Calculated properties

| compound | symmetry | case | functional | remark | barrier to splitting gaseous CO by a learned potential, which relaxed the structures [eV] |
|---|---|---|---|---|---|
| W2B | I4/mcm | (001) surface | PET-MAD, on structures that it relaxed and DFT didn't | on the W side of (001), with the saddle 2.25 eV below the gas | 0.00 |
| (001) Mo₅GeB₂ surface | I4/mcm, No. 140 | - | PET-MAD, on structures that it relaxed and DFT didn't | on the Mo side of (001), with the saddle 2.06 eV below the gas | 0.00 |